First-principles data

aluminum oxychloride (AlOCl) [Pmmn], (001) surface by DD-RSH-CAM, with the vacuum from r²SCAN+rVV10 => ionisation energy by DD-RSH-CAM 10.02 eV, electron affinity by DD-RSH-CAM 0.55 eV
LuSbO4 [Cmmm], (010) surface by DD-RSH-CAM, with the vacuum from r²SCAN+rVV10 => ionisation energy by DD-RSH-CAM 9.51 eV, electron affinity by DD-RSH-CAM 4.89 eV
Rb3Cu3As2 [R-3m], (0001) surface by DD-RSH-CAM, with the vacuum from r²SCAN+rVV10 => ionisation energy by DD-RSH-CAM 2.71 eV, electron affinity by DD-RSH-CAM 0.13 eV
(102)-oriented CuThNTe surface [P4/nmm] by DD-RSH-CAM, with the vacuum from r²SCAN+rVV10 => ionisation energy by DD-RSH-CAM 4.48 eV, electron affinity by DD-RSH-CAM 2.46 eV
delafossite CuScO2 [R-3m], (01-12) surface by DD-RSH-CAM, with the vacuum from r²SCAN => ionisation energy by DD-RSH-CAM 6.00 eV, electron affinity by DD-RSH-CAM 1.35 eV
(0001)-oriented TlAlO₂ surface [R32] by DD-RSH-CAM, with the vacuum from r²SCAN => ionisation energy by DD-RSH-CAM 5.89 eV, electron affinity by DD-RSH-CAM 1.78 eV
tetragonal BiOBr [P4/nmm], (001) surface by DD-RSH-CAM, with the vacuum from r²SCAN+rVV10 => ionisation energy by DD-RSH-CAM 7.79 eV, electron affinity by DD-RSH-CAM 4.43 eV [expt.: BiOBr (P4/nmm): ionisation energy 5.94 eV (as-prepared powder, UPS)]
Sb2Te5O16F8 [P-1], (001) surface by DD-RSH-CAM, with the vacuum from r²SCAN+rVV10 => ionisation energy by DD-RSH-CAM 13.01 eV, electron affinity by DD-RSH-CAM 7.74 eV
(110)-oriented ZrPtGe surface [F-43m] by DD-RSH-CAM, with the vacuum from r²SCAN+rVV10 => ionisation energy by DD-RSH-CAM 4.44 eV, electron affinity by DD-RSH-CAM 3.05 eV
(010)-oriented HfSnO₄ surface [Pmn2₁] by DD-RSH-CAM, with the vacuum from r²SCAN+rVV10 => ionisation energy by DD-RSH-CAM 10.16 eV, electron affinity by DD-RSH-CAM 4.74 eV
(10-10)-oriented ZnInIO₆ surface [P321] by DD-RSH-CAM, with the vacuum from r²SCAN+rVV10 => ionisation energy by DD-RSH-CAM 10.57 eV, electron affinity by DD-RSH-CAM 5.73 eV
(0001)-oriented Li₂PtCl₆ surface [P-31m] by DD-RSH-CAM, with the vacuum from r²SCAN+rVV10 => ionisation energy by DD-RSH-CAM 9.61 eV, electron affinity by DD-RSH-CAM 4.54 eV